DFT results

Crystal, Space group, Case, Functional, mh* (harmonic average over directions) [mₑ]
SeBr, Aea2, under 4 GPa, r2SCAN, 0.393